DFT results

According to DFT-r2SCAN, the V_Zr–Cl complex in hexagonal zirconium diboride (ZrB$_2$) in No. 191 (Cl with 4 B and 2 Zr neighbors) (remark: rough, from a coarse k-mesh) has a defect relaxation volume of 5.3 Å^3. According to DD-r²SCAN, Ge on Zn's site in ZnTe in F-43m (in its lowest form at each charge) (remark: not checked against measurements) has a relaxation volume in charge state 0 of 17.4 Å^3, a formation energy sensitivity to equibiaxial tensile strain in the (001) plane for the defect with charge 0, ∂E$_{form}$/∂ε of -51 meV/% and a dE_f/dε (uniaxial stress ∥ [110], tensile ε > 0, q = 0) of -25 meV/%. At the DFT-r2SCAN level, the Pt$_\text{Si}$-In$_\text{Si}$ associate in silicon (Si) (most favourable atomic arrangement for each defect charge) shows a relaxation volume at charge +1, Fermi level at the top of the valence band of 10.3 Å^3, a trace of the relaxation volume tensor for q = +1, E$_F$ at the CBM of 7.5 Å^3, a linear strain dependence of the formation energy under in-plane biaxial tension on (001), defect charge +1, Fermi level pinned at the valence band edge of -79 meV/%, a strain derivative of the defect formation energy for uniaxial stress along [110] (tensile strain positive), charge state +1, E$_F$ at the VBM, minimum over defect orientations of -45 meV/% and a strain coefficient of the formation energy (tension positive) for uniaxial loading along [110] with free lateral relaxation, most positive over orientations, charge +1, Fermi level at E$_V$ of -29 meV/%. According to DFT-HSE06, Mg on Hf's site next to Sn on Hf's site in monoclinic HfO2 in P21/c (in its lowest form at each charge) (remark: the pair may not be bound; not checked against measurements) has a relaxation volume at charge -4, Fermi level at the top of the valence band of 17.9 Å^3, a trace of the relaxation volume tensor for q = -4, E$_F$ at the CBM of 17.7 Å^3, a linear strain dependence of the formation energy under in-plane biaxial tension on (001), defect charge -4, Fermi level pinned at the valence band edge of -361 meV/% and a dE_f/dε (uniaxial stress ∥ [100], tensile ε > 0, q = -4, E$_F$ = E$_{VBM}$) of -262 meV/%. According to DFT-HSE06, the v$_\text{O}$-Sc$_\text{Zr}$ associate in m-zirconia (most favourable atomic arrangement for each defect charge) (remark: not checked against measurements) has a relaxation volume in charge state 0 of -1.8 Å^3. At the DD-r²SCAN level, a vanadium-on-silicon substitution in sinoite (disilicon dinitride oxide) (most favourable atomic arrangement for each defect charge) (remark: not checked against measurements) shows a relaxation volume at charge +1, Fermi level at the top of the valence band of 2.1 Å^3, a trace of the relaxation volume tensor for q = +1, E$_F$ at the CBM of 12.2 Å^3, a linear strain dependence of the formation energy under in-plane biaxial tension on (001), defect charge +1, Fermi level pinned at the valence band edge of -38 meV/% and a dE_f/dε (uniaxial stress ∥ [100], tensile ε > 0, q = +1, E$_F$ = E$_{VBM}$) of -12 meV/%. At the DFT-r2SCAN level, migration of the sulfur interstitial in tetragonal dititanium nitride (Ti$_2$N) in No. 136 (stable site: S on an N site with the N kicked out, topmost saddle for [001] hopping, S surrounded by 8 Ti and 4 N) (remark: rough, from a coarse k-mesh) shows a defect relaxation volume of 10.9 Å^3. According to DD-r²SCAN, Hf on Al's site next to Mg on Al's site in wurtzite AlN in P63mc (in its lowest form at each charge) (remark: not checked against measurements) has a relaxation volume at charge +1, Fermi level at the top of the valence band of 13.1 Å^3, a trace of the relaxation volume tensor for q = +1, E$_F$ at the CBM of 20.1 Å^3, a linear strain dependence of the formation energy under in-plane biaxial tension on (001), defect charge +1, Fermi level pinned at the valence band edge of -287 meV/%, a strain derivative of the defect formation energy for uniaxial stress along [100] (tensile strain positive), charge state +1, E$_F$ at the VBM, minimum over defect orientations of -103 meV/% and a strain coefficient of the formation energy (tension positive) for uniaxial loading along [100] with free lateral relaxation, most positive over orientations, charge +1, Fermi level at E$_V$ of -101 meV/%. According to DFT-r2SCAN, Ag$_\text{Ga}$ in gallium arsenide (GaAs) (most favourable atomic arrangement for each defect charge) has a relaxation volume at charge -2, Fermi level at the top of the valence band of 7.1 Å^3, a trace of the relaxation volume tensor for q = -2, E$_F$ at the CBM of -28.4 Å^3, a linear strain dependence of the formation energy under in-plane biaxial tension on (001), defect charge -2, Fermi level pinned at the valence band edge of -37 meV/% and a dE_f/dε (uniaxial stress ∥ [110], tensile ε > 0, q = -2, E$_F$ = E$_{VBM}$) of -18 meV/%. According to DFT-PBEsol, Sb$_\text{i}$ in indium phosphide (InP) (in the lowest-lying minimum on its diffusion path) (remark: a rival form or path lies close; the same calculation in r2SCAN missed its lab check) has a relaxation volume at charge +1, Fermi level at the top of the valence band of 36.0 Å^3 and a trace of the relaxation volume tensor for q = +1, E$_F$ at the CBM of 48.8 Å^3. At the DFT-r2SCAN level, the Mg$_\text{Si}$-Ga$_\text{Si}$ associate in 4H-silicon carbide (most favourable atomic arrangement for each defect charge) (remark: not checked against measurements) shows a relaxation volume in charge state 0 of 11.5 Å^3, a formation energy sensitivity to equibiaxial tensile strain in the (001) plane for the defect with charge 0, ∂E$_{form}$/∂ε of -334 meV/%, a lowest slope of formation energy vs. tensile strain among defect orientations, uniaxial stress along [100], charge 0 of -136 meV/% and a dE_f/dε for uniaxial stress ∥ [100] (ε > 0 in tension, q = 0, max. over orientations) of -130 meV/%. At the DD-r²SCAN level, the Si$_\text{Al}$-C$_\text{O}$ associate in alpha-alumina in No. 167 (most favourable atomic arrangement for each defect charge) (remark: not checked against measurements) shows a relaxation volume at charge +1, Fermi level at the top of the valence band of 2.5 Å^3 and a trace of the relaxation volume tensor for q = +1, E$_F$ at the CBM of 10.5 Å^3. According to DD-r²SCAN, C on O's site next to Sn on Si's site in α-quartz SiO2 in P3221 (in its lowest form at each charge) (remark: not checked against measurements) has a relaxation volume at charge -1, Fermi level at the top of the valence band of 26.2 Å^3 and a trace of the relaxation volume tensor for q = -1, E$_F$ at the CBM of 5.5 Å^3. According to DFT-r2SCAN, the v$_\text{Ti}$-C$_\text{i}$ associate in hexagonal pentatitanium trisilicide (Ti$_5$Si$_3$) in No. 193 (one Ti removed from the 4d site) (remark: only metastable, as the same atoms are lower as a pair) has a relaxation volume in a 192-site supercell of -1.7 Å^3, a d$_{min}$(defect–Si) of 1.84 Å and a C–vacancy-centre distance of 1.71 Å. At the DD-r²SCAN level, the Si$_\text{C}$-Al$_\text{C}$ associate in cubic diamond (carbon) (most favourable atomic arrangement for each defect charge) shows a relaxation volume at charge +1, Fermi level at the top of the valence band of 15.1 Å^3, a trace of the relaxation volume tensor for q = +1, E$_F$ at the CBM of 16.0 Å^3, a linear strain dependence of the formation energy under in-plane biaxial tension on (001), defect charge +1, Fermi level pinned at the valence band edge of -791 meV/%, a strain derivative of the defect formation energy for uniaxial stress along [110] (tensile strain positive), charge state +1, E$_F$ at the VBM, minimum over defect orientations of -544 meV/% and a strain coefficient of the formation energy (tension positive) for uniaxial loading along [110] with free lateral relaxation, most positive over orientations, charge +1, Fermi level at E$_V$ of -239 meV/%. At the DFT-r2SCAN level, the V_Ta–P complex in trigonal ditantalum nitride (Ta$_2$N) in No. 162 (P with 5 Ta and 1 N neighbors, host N shifted to off-lattice positions) (remark: rough, from a coarse k-mesh) shows a defect relaxation volume of 5.3 Å^3.